Computed values

Formula, Space group, Case, Theory, Remark, Electron-phonon mass enhancement parameter λ, Electronic mean free path at T = 300 K [nm], observed
Ti4CN2O, "P2/m, monoclinic", -, r2SCAN, -, 0.497, 5.088, -
MgZrZnSn, "Pmmm, orthorhombic", -, r2SCAN, -, 0.208, 15.63, -
La2RuCuZn4, "Amm2, orthorhombic", -, r2SCAN, -, 0.709, 2.946, -
Ba2Au2Zn, "Immm, orthorhombic", constrained to the Ba2Rh2Zn lattice, r2SCAN, -, 0.456, 5.968, -
Pt7Sn, Fm-3m, -, r2SCAN, -, 0.408, 3.413, -
VMo5, "Cmmm, orthorhombic", -, r2SCAN, -, 0.283, 15.55, -
Li2AuSi, "F-43m, cubic", constrained to the Li2AuGe lattice, r2SCAN, -, 0.592, 7.543, -
V6RhSi, "Pm-3, cubic", -, PBEsol, doubtful, 1.181, 1.244, -
K2SnTaO6, "Fm-3m, cubic", -, r2SCAN, doubtful, 0.108, 8.137, -
LuScGe2, "Amm2, orthorhombic", -, r2SCAN, -, 0.305, 8.032, -
Sc3ZrN4, "Cmmm, orthorhombic", constrained to the Sc3TiN4 lattice, PBEsol, -, 0.252, 20.74, -
PdPtGeSi, "Pmc2_1, orthorhombic", -, r2SCAN, -, 0.372, 8.898, -
Zr4C3N, "Pm-3m, cubic", -, r2SCAN, -, 0.371, 10.63, -
YIrZn, Cmcm, -, r2SCAN, -, 0.386, 6.215, -
TiZrB2, Amm2, -, r2SCAN, -, 0.430, 4.251, -
Mg3Rh2Au, "Cmmm, orthorhombic", constrained to the Mg3Rh2Ni lattice, r2SCAN, -, 0.094, 44.44, -
TaW2CN2, "Cm, monoclinic", -, r2SCAN, -, 0.506, 6.582, -
K2ZrTaO6, Fm-3m, -, r2SCAN, doubtful, 0.133, 5.947, -
Zr2ZnIn, "Cmmm, orthorhombic", -, r2SCAN, -, 0.389, 5.962, -
MgTiAuCu, "F-43m, cubic", constrained to the MgTiAuAg lattice, r2SCAN, -, 0.521, 3.422, -
Ti3Mo, Immm, on the lattice of V3Mo, r2SCAN, -, 1.198, 1.823, -
Ta2Nb2CN, "Imm2, orthorhombic", -, r2SCAN, doubtful, 1.575, 0.906, -
ScTi2B4, "Immm, orthorhombic", -, PBEsol, -, 0.285, 7.828, -
Ti3Mo5, "Im-3m, cubic", -, r2SCAN, -, 1.280, 2.516, -
Al2Ir, "C2/m, monoclinic", -, r2SCAN, -, 0.582, 5.713, -
ScNi4Ga, "F-43m, cubic", -, r2SCAN, -, 0.460, 2.872, -
BaSrPdAg, "F-43m, cubic", -, r2SCAN, -, 0.399, 6.843, -
IrSb2, "Fm-3m, cubic", -, r2SCAN, -, 0.523, 9.115, -
WVSiN, "Pmm2, orthorhombic", -, r2SCAN, doubtful, 0.643, 3.543, -
NbTa2Mo, Fm-3m, on the lattice of NbW2Mo, r2SCAN, -, 0.660, 6.064, -
WC-type NbN, P-6m2, -3% biaxial strain in the (10-10) plane, PBEsol, -, 0.112, 23.96, unstrained NbN (phase not stated): electron–phonon coupling constant = 0.95 (femtosecond pump-probe reflectivity)
Sr2CuIn3, "Cm, monoclinic", -, r2SCAN, -, 0.623, 4.716, -